Simulation summary

WC gives Na_Rb⁰ in tetragonal Na1 Rb1 Se1 [No. 129] (24-atom supercell, elemental reference states) (remark: doubtful: it includes the strain energy of another functional's geometry) a formation energy of 0.71 eV.
SevenNet-l3i5 (machine-learned potential) predicts that Sn_Ga (site 2 of 3) in tetragonal Ga4 Ni3 Ru1 Y2 [No. 115] (1/16 substitution) has a substitution energy of 0.40 eV.
PBEsol gives V_In⁰ in orthorhombic Au2 Bi1 In1 [No. 59] (32-atom supercell, elemental reference states) a formation energy of 1.70 eV.
MACE-MPA-0+D3(BJ) (machine-learned potential) predicts that orthorhombic Ba4 Br5 P1 [No. 71] has a formation energy of -2.16 eV per atom.
PBEsol predicts that a (001)-oriented monoclinic Cu2 Hf1 S1 Se2 surface [No. 12] (19.9 Å thick) has a surface energy of 0.44 J/m².
WC predicts that a (101̄0)-oriented hexagonal Ca1 Cu2 Si1 surface [No. 194] (10.5 Å thick) has a work function of 3.07 eV.
HSE06 gives Sb_Te in tetragonal K2 Li2 Se1 Te1 [No. 99] (1/4 substitution) a calculated widest gap near the Fermi level of 1.974 eV, a calculated gap between filled and empty levels of 0.000 eV, a net spin moment of the cell of 1 μB and a largest spin moment on one atom of 0.462 μB.
PBEsol predicts that v_Se⁰ in a sheet of Se2 V1 (simulation box of 36 atoms) (remark: doubtful: the moment doesn't fit the electron count, so bands are partly filled on this k-mesh) has a net spin moment of the cell of 4.767 μB and a largest spin moment on one atom of 0.540 μB.
r²SCAN predicts that S_Te (site 1 of 2) in monoclinic P1 Sn1 Te2 Y4 [No. 10] (1/8 substitution) has a lattice constant a of 7.388 Å, a lattice constant b of 4.252 Å, a lattice constant c of 7.464 Å, a mean distance from the doped site to its 6 nearest neighbours of 3.048 Å and a change in volume per atom of -1.544 %.
PBEsol+SOC gives Fe_Pt (next to 3 Ca, 3 In, 1 La and 4 Pt) in hexagonal Ca1 In2 La1 Pt4 [No. 187] (1/16 substitution) a density of states within about 0.4 eV of the Fermi level of 0.538 states/eV per atom, a largest spin moment on one atom of 2.706 μB and a largest orbital moment on one atom, in size of 0.097 μB.
r²SCAN gives Ge_B in tetragonal B2 C2 Sr1 [No. 140] (1/16 substitution) a lattice constant a of 5.463 Å, a lattice constant c of 8.197 Å, a mean distance from the doped site to its 3 nearest neighbours of 1.820 Å and a change in volume per atom of 3.216 %.
r²SCAN gives monoclinic H4 Li4 O3 S1 [No. 6] a volume of 9.4 Å³ per atom.